Compound & Symmetry & Case & Method & V/N [Å^3/atom] \\
\hline
Cu1.5Au0.5O & Pn-3m & random alloy & r2SCAN & 14 \\
NiSeO₃ & No. 12 & - & r2SCAN+U+rVV10 & 13 \\
Ti₅TaC₅ & No. 12 & - & r2SCAN & 11 \\
Gd2MoTiO7 & I41/a & random alloy & r2SCAN+U & 12 \\
Ca₄ZrN₄ & No. 2 & - & r2SCAN & 17 \\
CoNiAs₆ & No. 12 & - & r2SCAN & 18 \\
Sr2RhO4 & I4/mmm & - & r2SCAN & 14 \\
Hf4C3O & Cmmm & - & r2SCAN & 12 \\
TlIn₂TaCl₈ & No. 2 & - & r2SCAN+rVV10 & 29 \\
Sr₆HfO₈ & No. 225 & - & r2SCAN & 17 \\
cubic TiP₂O₇ & No. 205 & - & r2SCAN & 13 \\
Nb₂.₂₅V₀.₇₅B₄ & No. 71 & random solid solution & r2SCAN & 10 \\
MgₓZn₁₋ₓV₂O₆ (x = 0.714) & No. 12 & random solid solution & r2SCAN & 11 \\